Simulation summary

MACE-MPA-0 (machine-learned potential) gives Hf_Co^× in Co1 Hf1 In5 in P4/mmm (28-atom cell, μi = μi(pure element)) a ΔEf of 1.37 eV.
PBEsol predicts that Ti_Nb^× in C4 Hf2 Nb1 Ti1 in R3m (32-atom cell, μi = μi(pure element)) has a ΔEf of -0.42 eV.
HSE06 gives V_N^× in C1 N1 Ti6 in P-31c (48-atom cell, μi = μi(pure element)) (remark: doubtful: it includes the strain energy of another functional's geometry) a ΔEf of 4.35 eV.
PBEsol gives V_P^× in P4 Pd1 Si3 in I-42m (32-atom cell, μi = μi(pure element)) a ΔEf of 1.25 eV.
SCAN+rVV10 gives O_i^× in Mg1 Pd14 Ti1 in P4/mmm (32-atom cell, μi = μi(pure element)) (remark: doubtful: it includes the strain energy of another functional's geometry) a ΔEf of -1.02 eV.
MACE-MPA-0 (machine-learned potential) gives V_Ni^× (site 1 of 4) in Fe2 Ni9 Ta1 in P4/mmm (48-atom cell, μi = μi(pure element)) a ΔEf of 1.80 eV.
r²SCAN+SOC predicts that Cd_Cu^× in Cd1 Cu2 Ge1 S2 Te2 in Fmm2 (32-atom cell, μi = μi(pure element)) (remark: doubtful: it includes the strain energy of another functional's geometry) has a ΔEf of 0.26 eV.
HSE06 predicts that Y_i^× in Pd5 Te1 Y1 in P4/mmm (28-atom cell, μi = μi(pure element)) (remark: doubtful: it includes the strain energy of another functional's geometry) has a ΔEf of -0.77 eV.
PET-OMat-S (machine-learned potential) gives a neutral Ir vacancy (next to 8 Al, 2 Co and 4 Ir) in IrRhCoAl3 in Pmm2 (48-atom cell, from the pure elements) a ΔEf of 1.66 eV.
MACE-MPA-0 (machine-learned potential) gives V_Hf^× (3-fold site) in C3 Hf4 S1 in R-3m (32-atom cell, μi = μi(pure element)) a ΔEf of 3.58 eV.
LDA predicts that a neutral Ca vacancy in BaCaAu2Sb2 in P-3m1 (24-atom cell, from the pure elements) (remark: doubtful: it includes the strain energy of another functional's geometry) has a ΔEf of 3.65 eV.
SevenNet-l3i5 (machine-learned potential) gives V_O^× (site 2 of 4) in Cd1 Mg6 O8 Zn1 in C2/m (32-atom cell, μi = μi(pure element)) a ΔEf of 4.51 eV.